SevenNet-0 (machine-learned potential) gives F2 K1 Li1 in R-3m an enthalpy of formation of -2.64 eV atom⁻¹.
SevenNet-l3i5 (machine-learned potential) predicts that Al5 Bi3 Se3 in Pmm2 has an enthalpy of formation of -0.28 eV atom⁻¹.
rVV10 gives Co5 Sb1 Te2 in I4/mmm an enthalpy of formation of 0.05 eV atom⁻¹.
PET-OMat-S (machine-learned potential) gives Au2 Ge1 S1 Te2 in P3m1 an enthalpy of formation of -0.02 eV atom⁻¹.
GGA-PBEsol predicts that Ge7 Si3 in Imm2 has an enthalpy of formation of 0.01 eV atom⁻¹.
GGA-PBEsol predicts that O6 Ra2 S1 Zn1 in Fm-3m has an enthalpy of formation of -1.75 eV atom⁻¹.
PET-OMat-S (machine-learned potential) gives NiSn4 in Fmmm an enthalpy of formation of -0.08 eV atom⁻¹.
r²SCAN gives P1 Ru2 Zn1 in P4/mmm an enthalpy of formation of -0.29 eV atom⁻¹.
GGA-PBEsol predicts that In2Ga3AsBi4 in R3m has an enthalpy of formation of 0.02 eV atom⁻¹.
r²SCAN predicts that Ag8 Ni1 in I4/mmm has an enthalpy of formation of 0.10 eV atom⁻¹.
GGA-PBEsol predicts that C4 Mo1 W3 in Pmm2 has an enthalpy of formation of -0.24 eV atom⁻¹.
optB88-vdW gives copper aluminum ditelluride in I-42d an enthalpy of formation of -0.32 eV atom⁻¹.